Calculated properties

Compound; Case; Functional; Shortest bond from adsorbate N to surface Hf [Å]; Shortest bond from adsorbate Al to surface O [Å]; Largest adsorption-induced change in Al-N bond length [Å]; Largest adsorption-induced change in C-N bond length [Å]
Al(NMe2)3 adsorbed on bare monoclinic HfO2(-111); coverage 0.76 per nm², intact; r2SCAN+rVV10; 2.32; 1.77; 0.175; 0.036